Computed values

Crystal, Symmetry, Functional, Remark, Energy relative to the composition-weighted average of ZrC and ZrO in their Fm-3m forms [meV atom⁻¹]
C3 O1 Zr4, "Pm-3m, no. 221", MS2, doubtful: the cell and its end members may not have kept one structure, -118.0
Zr2CO, P4/mmm, MS2, doubtful: the cell and its end members may not have kept one structure, -130.9